First-principles data

formula  system  method  remark  Eth (thermochemical, 0 K) [eV]
gas-phase ion-pair process e⁻ + BCl(NH2) → BCl⁺ + NH2⁻ + e⁻  -  ωB97M-V//ωB97X-D3(BJ)  not checked against measurements  13.25
dipolar dissociation (DD) channel e⁻ + N2O → O⁻ + [N2]⁺ + e⁻ (gas phase)  parent molecule: nitrous oxide  PBE0-D3(BJ)//ωB97X-D3(BJ)  not checked against measurements  16.39